* amorphous In2O3, O atom (bonded to 3 In at 2.01 to 2.12 Å), defect-free, quenched sample 4: LAK on r²SCAN geometries (remark: such values missed their lab check; a learned potential made the glass) ¹⁷O quadrupole coupling constant (C_Q) 3.73 MHz
* exit-channel complex of the gas-phase B(CH3)3 + AlH3 → BH(CH3)2 + AlH2(CH3) ligand exchange, singlet spin state: ωB97X-D3(BJ) entropy relative to the separated reactants at 298 K and 1 bar -148.1 J/(mol K), d(B–Al) of the additional bond between the reactants 2.20 Å, MBO(B–Al) for the additional bond between reactants 1 and 2 0.35, d(B–H) of the additional bond between the reactants 1.32 Å, MBO(B–H) for the additional bond between reactants 1 and 2 0.48, total Hirshfeld charge of the reactant 1 fragment -0.28 e
* P21/c monoclinic phase of Hf0.5Zr0.5O2 with Mg dopants at 6.25% of cation sites and charge-neutralizing O vacancies at 3.12% of sites, coherent with the (001) plane of the polar phase at +2% biaxial strain, in its own most stable orientation, one SQS supercell (Hf15Zr15Mg2O62): DFT-PBEsol (remark: not checked against measurements) smallest pseudocubic lattice constant 5.121 Å, pseudocubic lattice parameter b_pc, with a_pc ≤ b_pc ≤ c_pc 5.141 Å, longest cell edge in the pseudocubic setting 5.318 Å
* monoclinic HfO2 (P21/c), Al on Hf's site next to N on O's site, charge +1, spin 1/2, on the O site with 3 Hf at a mean 2.08 Å, about C1 symmetry, nucleus: Al with 4 O at 1.86 to 1.89 Å and 1 N at 1.88 Å, part of the defect, 1.88 Å from the atom with the most spin: hybrid DFT (HSE06) (remark: this charge is never the stable one; the isotropic part lacks core polarization) isotropic ²⁷Al HFCC -29.0 MHz, ²⁷Al anisotropic hyperfine constant b (A∥ = a + 2b) 1.21 MHz
* clean (111)A surface of GaAs with 2×2 reconstruction, reaction SiH4(g) → SiH3* + H* (dissociative adsorption; SiH3 goes to the As atom and H to the Ga atom) at two bonded surface atoms (bare Ga and bare As), surface cell area 1.66 nm²: transition-state theory on RPBE//r²SCAN+rVV10 (remark: r2SCAN+rVV10 missed its lab check on barriers; a higher saddle may lie on the way) log10 of the reaction rate per free site in s⁻¹ from the gas at 1 Torr and 400 °C -8.8, log10 of the reaction rate per free site in s⁻¹ from the gas at 1 Torr and 550 °C -6.8, log10 of the reaction rate per free site in s⁻¹ from the gas at 1 Torr and 700 °C -5.4
* CH2 adsorbed on the mixed aluminum/nickel-terminated (110) face of NiAl already covered with 5.3 CH3 species per square nanometer, 0.94 nm² surface supercell: rev-vdW-DF2 (remark: this method missed its lab check on clean surfaces) formation energy referenced to gas-phase CH4 and H2 1.29 eV, ΔE_ads relative to the clean surface (positive = weaker adsorption) -0.18 eV
* silicon (100) surface, 2×1 dimer reconstruction, with one hydrogen atom on each dimer atom, reaction Si-H* + PH3 → Si-PH2* + H2, 10 Pa gas pressure, 1.18 nm² cell: transition-state theory on rev-vdW-DF2//r²SCAN+rVV10 (remark: this method missed its lab check on sticking probabilities; with estimated vibrations) log10 k_fwd (k_fwd in s⁻¹, adsorbed reactant) at 250 °C -7.5
* gas-phase reaction AlCl2(OMe) → AlCl(OMe) + Cl: ωB97M(2)//PBE0-D3(BJ) (remark: not checked against measurements) bond strength as the dissociation enthalpy at T = 298 K 485.1 kJ mol⁻¹
* the reactant complex of the gas-phase oxidative addition Ir(C2H4)Cp + HI → IrH(C2H4)CpI, singlet: r²SCAN-D4//ωB97X-D3(BJ) (remark: not checked against measurements) ΔH(298 K) relative to separated reactants -76.8 kJ mol⁻¹
* zinc blende Al0.75Sc0.25N doped with 8.33% Y on the cation sites, zero external stress, random alloy modelled by one Al32Sc12Y4N48 SQS: DFT (LDA) (remark: not checked against measurements) total energy difference with respect to the wurtzite phase 116.5 meV per formula unit
* elementary step CF2* + * → CF* + F* on Rh(211): r²SCAN+rVV10//rev-vdW-DF2 (remark: not checked against measurements; the slab's lower magnetic state isn't used) reaction energy for separately adsorbed reactants and products -1.00 eV
* pair of bare Cu(111) and, as its reference, amorphous SiO2 with 4.1 OH/nm², initial uptake of trichloro(cyclopentadienyl)hafnium after the inhibitor bis(dimethylamino)dimethylsilane (100 Pa; a full layer wherever it stays), precursor partial pressure 10 Pa: transition-state theory on r²SCAN+rVV10 (no better than guessing on published processes) (remark: this method missed its lab check on sticking probabilities; first steps on ideal surfaces, not a film's selectivity; one patch of a glass that a learned potential made; the limits are for a further step that takes 1 s or no time; the slab has a lower form; this approach missed its lab check on selectivity; uptake on SiO2 may be too high) lower bound on log10 of the ratio of uptake rates, Cu(111) to SiO2, at 150 °C 7.0, lower bound on log10 of the ratio of uptake rates, Cu(111) to SiO2, at 250 °C 3.6, lower bound on log10 of the ratio of uptake rates, Cu(111) to SiO2, at 350 °C 1.2, upper limit of log10 of the uptake rate on Cu(111) over that on SiO2 at 150 °C 9.9, upper limit of log10 of the uptake rate on Cu(111) over that on SiO2 at 250 °C 9.3, upper limit of log10 of the uptake rate on Cu(111) over that on SiO2 at 350 °C 8.8